First-principles data

formula	symmetry	case	theory	remark	result
freestanding (001)-oriented HfO2 thin film 6 cation layers thick, cut from the ferroelectric orthorhombic Pca2_1 phase	-	polar axis c, 1×2 cell, with 2 × (OH⁻ added on the positive face and H⁺ added on the negative face), doped with 1 Al for Hf and 1 F for O per 52 Å² cell, dopants in the outermost cation layer at the polarization's positive face	r2SCAN on r2SCAN+rVV10 geometries	not checked against measurements	solution energy (taking up corundum and HF and giving off monoclinic HfO2 and H2O) -1.320 eV per Al
O-site N dopant in amorphous InGaZnO (In/Ga/Zn = 2/1/3)	-	nearest neighbors of the original O atom: Ga (1.86 Å), Zn (1.99 Å), Zn (2.07 Å), In (2.24 Å)	r2SCAN	a learned potential made the glass; not checked against measurements, and a related check on crystals missed; the RPA puts such levels lower in energy; one site in one model	Ec − ε(1+/1-) 1.04 eV
diamond cubic silicon	No. 227	In_{Si}, charge 0, spin 1/2, about Cs symmetry, nucleus: In with 4 Si at 2.52 to 2.60 Å, part of the defect, 2.6 Å from the atom with the most spin	HSE06	the cell is far too small for this state	net spin within the atom's Voronoi cell 0.073 electrons; p-projected spin magnetization within the atom's PAW sphere 0.093 electrons; Nd↑ − Nd↓ in the atom's PAW sphere 0.013 electrons
hexagonal ruthenium (Ru)	No. 194	isolated 0.68 nm thick (11-20) slab, 5-atomic-layer-thick film	RPBE on rescaled r2SCAN geometries	not checked against measurements	energy ΔE above the bulk crystalline phase (T = 0 K) 0.788 eV per atom; excess energy per unit nominal surface area at 0 K 3.09 J/m²
amorphous ternary oxide containing indium and gallium in a mole ratio of 1 to 1	-	O atom (bonded to 2 In and 1 Ga at 1.86 to 2.11 Å), quenched, defect-free, sample ID 3	LAK on r2SCAN geometries	such values missed their lab check; a learned potential made the glass	¹⁷O quadrupolar coupling constant C_Q 5.23 MHz
bare silicon (001) wafer surface, 2×1 reconstructed	-	reaction P (adatom) + Si (top layer) → P (top layer) + Si (adatom) (an adatom's exchange into the top layer), slab model with a 2.36 nm² lateral cell	transition-state theory on RPBE//r2SCAN+rVV10	not checked against measurements; a bare dimer is flat rather than buckled in some state; a lower path may exist; a structure isn't fully relaxed; its electronic state is in doubt; the path was followed in a higher electronic state	log10(k/s⁻¹) at 400 °C -0.7; log10(k/s⁻¹) at 600 °C 2.5; log10(k/s⁻¹) at 800 °C 4.4; log10(k/s⁻¹) at 1000 °C 5.8
wurtzite gallium nitride	-	V_{N}–P_{N}, defect charge of -1	r2SCAN	-	average Bader charge of 2 N atoms 3.4 Å from the defect center -1.59 e; atoms-in-molecules (AIM) charge of one nitrogen atom 4.1 Å from the defect's center -1.62 e; average Bader charge of 2 N atoms 4.2 Å from the defect center -1.61 e; average Bader charge of 2 N atoms 4.4 Å from the defect center -1.60 e; atoms-in-molecules (AIM) charge of one gallium atom 5.9 Å from the defect's center 1.61 e
wurtzite zinc oxide	No. 186	V_{O}–Cu_{Zn}, charge-state-specific ground-state geometry	HSE06	not checked against measurements	relaxation volume (charge state -1, electron reservoir at the VBM) -10.6 Å³; charge-state -1 relaxation volume, Fermi level pinned to the conduction band edge -13.1 Å³; gradient of formation energy against tensile biaxial strain, (001) plane, charge -1, p-type limit (EF at VBM) 131 meV/%; lowest slope of formation energy vs. tensile strain among defect orientations, uniaxial stress along [100], charge -1, Fermi level at the valence band maximum 27 meV/%; max ∂E_form/∂ε for [100] uniaxial stress, tension positive, maximum taken over orientations, charge state q = -1, εF = VBM 41 meV/%
Al3Sc(111), Al/Sc-terminated: C2H6* → 2 CH3*	-	-	r2SCAN+rVV10//rev-vdW-DF2	not checked against measurements	surface reaction energy ΔE, each adsorbate in its own cell 0.06 eV
two-atom system of uncharged Ru and Ag in free space	-	lowest unrestricted SCF solution located	scalar-relativistic r2SCAN	-	net number of unpaired spins at a separation of 0.35 Å 5; net number of unpaired spins at a separation of 0.4 Å 3; net number of unpaired spins at a separation of 0.45 Å 3; net number of unpaired spins at a separation of 0.7 Å 3; net number of unpaired spins at a separation of 0.8 Å 3; net number of unpaired spins at a separation of 0.9 Å 3
Al(CH3CH(CH2)CH3)3F* → Al(CH3CH(CH2)CH3)3* + F* on the Al-terminated γ-TiAl(110) surface	-	-	RPBE//rev-vdW-DF2	only an estimate, as no saddle converged	transition-state energy relative to the adsorbed reactant 1.06 eV
the gas-phase dissociative ionization e⁻ + MoCl2(NH2) → MoCl2 + NH2⁺ + 2 e⁻	-	-	ωB97M-V//ωB97X-D3(BJ)	not checked against measurements	0 K thermochemical limit for the reaction 14.74 eV